We ran Stillinger-Weber (force field) on ZnCd5S5Se (space group Cm, no. 8) and found that its volume is 24.4 Å³ per atom.